Simulation summary

PBEsol run on Ag1 Co1 Cu4 Sn2 [Pmm2, no. 25], under biaxial strain of -2% in the (010) plane (remark: doubtful) finished: average DOS within approximately ±0.2 eV of the Fermi level = 0.570 states/eV per atom, spin polarization around the Fermi energy = -19.44 %, maximum spin magnetic moment on a single atom = 0.512 μ_B, total energy per atom referenced to zero strain = 7.044 meV atom⁻¹
r2SCAN run on As2 Ga3 P1 [I-4m2, no. 119] (remark: without LO-TO splitting) finished: highest phonon wavenumber at q = 0 (without LO–TO splitting) = 356 cm-1
HSE06 run on Al2 S3 [I4_1md, no. 109] finished: bulk elastic modulus = 33 GPa
LDA run on Al1 Li1 Se2 [Fdd2, no. 43] finished: median photon energy hν for optical transitions = 5.920 eV